{"formula": "LuSiGeTaO8", "sg": "I-4m2", "xc": "HSE06", "calculated smallest valence-to-conduction band gap at the same k-point [eV]": 5.319}
{"formula": "ordered Na₀.₅Li₀.₅MgF₃", "sg": "#38", "case": "+2% biaxial strain in the (100) plane", "xc": "HSE06@PBE", "calculated energy band gap [eV]": 9.2}
{"formula": "TiAl₃O₆", "sg": "#146", "xc": "PBE", "Fermi-level density of states [states/eV per atom]": 0.514, "DOS spin polarization near EF [%]": 100, "largest atomic spin magnetic moment [μB]": 0.854}
{"formula": "MgZn₂Te₃", "sg": "#156", "case": "-1.6% biaxial strain in the (11-20) plane", "xc": "PBEsol", "V/N [Å³/atom]": 29}
{"formula": "Al₂NAs", "sg": "#156", "xc": "r2SCAN+D3(BJ)", "V/N [Å³/atom]": 14}
{"formula": "FeAs4", "sg": "C2/c", "case": "+3% biaxial strain in the (100) plane", "xc": "PBEsol", "longest As bond length in the first coordination shell [Å]": 2.608, "strain perpendicular to the (100) plane [%]": -1.594}
{"formula": "PbFCl-type BaFI", "case": "-0.8% uniaxial strain along [100]", "xc": "mBJ", "remark": "doubtful", "harmonic mean of the directional hole effective masses [mₑ]": 1.211}
{"formula": "Cd₆S₂SeTe₃", "sg": "#8", "case": "+1% biaxial strain in the (001) plane", "xc": "LDA", "longest S bond length in the first coordination shell [Å]": 2.560, "strain perpendicular to the (001) plane [%]": -1.232}
{"formula": "SrTiSi₂", "sg": "#26", "case": "at 4 GPa", "xc": "PW91", "DOS within ~0.2 eV of EF [states/eV per atom]": 0.814}
{"formula": "CaMn₂As₂", "sg": "#164", "case": "+2% biaxial strain in the (0001) plane", "xc": "rSCAN", "magnetic moment [μB per atom]": 0.0}
{"formula": "InP", "sg": "#186", "case": "at 10 GPa", "xc": "PBE", "lowest Γ-point phonon frequency excluding acoustic modes (imaginary reported as negative) [1/cm]": 34.88}
{"formula": "ordered Ge₀.₇₅Si₀.₂₅O₂", "sg": "#10", "xc": "PBE", "electron effective mass [mₑ]": 0.26}
{"formula": "Fe₄BiP", "sg": "#99", "xc": "PBE", "magnetic moment [μB per atom]": 0.0}
{"formula": "CdAlGaS4", "sg": "I-4", "case": "-2% biaxial strain in the (110) plane", "xc": "rev-vdW-DF2", "electron effective mass [mₑ]": 0.23}
{"formula": "LaCuAl₃", "sg": "#107", "xc": "PET-OMat-S (machine-learned potential)", "V/N [Å³/atom]": 20}
{"formula": "LiBiO2", "sg": "P4mm", "xc": "PBE+D3(BJ)", "calculated smallest valence-to-conduction band gap at the same k-point [eV]": 1.688}